First-principles data

Calculations on K₂GaYO₄ (P2/m) with LDA yield a volume of 13 Å³/atom.
With Hartree-Fock, we obtain for Ca₂Ga₂O₅ (Ima2) a volume of 12 Å³/atom.
With CHGNet 0.3.0 (machine-learned potential), we obtain for Ru₂Co₂Ni (P2/m) (-1% isotropic strain within the (001) plane) (remark: without LO-TO splitting) a highest zone-center phonon frequency of 238 cm-1.
With GGA-PBEsol, we obtain for ordered Sr₀.₈Ca₀.₂Te (I4/mmm) a computed band gap of 1.5 eV.
Calculations on Ba2ScAsO6 (Fm-3m) with r²SCAN yield a lattice constant a of 8.005 Å, a density of 6.352 g/cm³, a mean distance to the nearest neighbour of 2.090 Å and a mean distance from O to its 2 nearest neighbours of 2.001 Å.
With MACE-MPA-0 (machine-learned potential), we obtain for Ca₂Co₃Zn (R3̄m) a formation energy of 0.0 eV/atom.
With HSE, we obtain for Pd4AuGaP (P4/mmm) a volume of 15 Å³/atom.
With r2SCAN0, we obtain for TiSi2C3 (I-4m2) (-0.75% uniaxial strain along [001]) a computed band gap of 2.6 eV.
With r2SCAN+SOC, we obtain for WTaGeSi₃ (Cm) (remark: doubtful: it includes the strain energy of another functional's geometry) a formation energy of -0.2 eV/atom.
Calculations on MgRh5 (R32) (+2.4% biaxial strain in the (0001) plane) with r²SCAN yield a lowest optical phonon at the zone centre (negative if imaginary) of 80.68 cm⁻¹.
Calculations on Sc₃HF₂Br₃I₃ (Cm) with vdW-DF2 yield an energy of mixing from ScHBrI and ScFBrI in the R3m structure of -3.931 meV/atom.
Calculations on HfPd₂Cu (I4/mmm) with r²SCAN yield a lattice constant a of 3.962 Å, a lattice constant c of 7.776 Å, a density of 12.38 g/cm³ and a mean distance to the nearest neighbour of 2.775 Å.
With PET-OMat-S (machine-learned potential), we obtain for Sr₂ZnAs₂ (P3m1) (remark: without LO-TO splitting) a highest zone-center phonon frequency of 170 cm-1.
Calculations on IrGaO₄ (I4₁md) with GGA-PBEsol yield a density of states within about 0.4 eV of the Fermi level of 0.385 states/eV per atom, a shear modulus (Hill average) of 99.21 GPa, a Young's modulus (Hill average) of 261.6 GPa, an elastic constant C11 of 453.9 GPa, an elastic constant C12 of 65.41 GPa and an elastic constant C13 of 170.8 GPa.
With GGA-PBEsol, we obtain for CaZn₂Al₂ (P4/mmm) (remark: without LO-TO splitting) a highest zone-center phonon frequency of 312 cm-1.
With HSE, we obtain for Pb3Sn2Se4Te (R3m) (+4.5% shear strain between [0001] and [1-100]) a computed smallest direct gap of 0.451 eV.
Calculations on ordered Sn₀.₂₅Si₀.₃₇₅Ge₀.₃₇₅ (Cm) with PET-OMat-S (machine-learned potential) yield a bulk modulus of 57 GPa.
Calculations on ordered SnS₀.₄Te₀.₆ (Cm) (-1% isotropic strain within the (001) plane) with HSE12s yield a computed band gap of 0.0 eV.
Calculations on Zr₂AgAs₄ (P4̄m2) with HSE yield a density of states within about 0.2 eV of the Fermi level of 0.152 states/eV per atom, a shear modulus (Hill average) of 54.75 GPa, a Young's modulus (Hill average) of 138.6 GPa, an elastic constant C11 of 195.8 GPa, an elastic constant C12 of 87.15 GPa and an elastic constant C13 of 57.24 GPa.
With LDA, we obtain for CuGeSbTe (R3m) ([0001], [112̄0] shear strain component = +2.4%) a density of states within about 0.2 eV of the Fermi level of 0.214 states/eV per atom and a mean Fermi velocity of 4.988 10⁵ m/s.
With MS-B86bl, we obtain for MgHf2C (R3m) a volume of 18 Å³/atom.
With mBEEF, we obtain for SrAuIn (P1̄) a computed band gap of 0.0 eV.
Calculations on Co₂PtNi₂ (C2/m) with EAM (force field) yield a volume of 11 Å³/atom.
With GGA-PBEsol, we obtain for LuZrTi2P2 (I4mm) (+1.5% biaxial strain in the (001) plane, other dimensions held) a density of states within about 0.2 eV of the Fermi level of 0.763 states/eV per atom, an energy relative to the unstrained cell of 7.484 meV/atom and a mean in-plane stress, positive in tension of 4.616 GPa.
Calculations on Pb₂Zn₃S₃Te₂ (R3m) with HSE (remark: doubtful) yield a computed band gap of 0.4 eV.
With LDA, we obtain for AlNi (Cmmm) a density of states within about 0.4 eV of the Fermi level of 0.402 states/eV per atom.
With r²SCAN, we obtain for MgRhCuGa (F4̄3m) a density of 7.791 g/cm³, a mean distance to the nearest neighbour of 2.622 Å, a lattice constant a of 6.056 Å and a mean distance from the Cu site to its 8 nearest neighbours of 2.622 Å.
With LDA, we obtain for HfV₅W₂ (I4/mmm) a density of states within about 0.2 eV of the Fermi level of 1.539 states/eV per atom.
Calculations on SrCdH2O2F2 (Pm) with GGA-PBEsol yield a shear modulus (Hill average) of 21.37 GPa, a Young's modulus (Hill average) of 58.08 GPa, a Poisson's ratio (Hill average) of 0.359, a longitudinal speed of sound in a polycrystal of 4.680 km/s and a transverse speed of sound in a polycrystal of 2.196 km/s.
With MACE-MPA-0 (machine-learned potential), we obtain for ZnInGaS₄ (I4̄) a shear modulus (Hill average) of 23.57 GPa, a Young's modulus (Hill average) of 59.76 GPa, an elastic constant C11 of 59.51 GPa, an elastic constant C12 of 36.42 GPa, an elastic constant C13 of 31.39 GPa and an elastic constant C33 of 68.90 GPa.
With r²SCAN, we obtain for Mg4CdSSe4 (Imm2) (remark: without LO-TO splitting) a highest zone-center phonon frequency of 354 cm-1.
Calculations on Na₆Ga₂As₃P (Cm) with r2SCAN+D4 (remark: doubtful) yield a hole mass (harmonic mean over directions) of 0.909 m_e.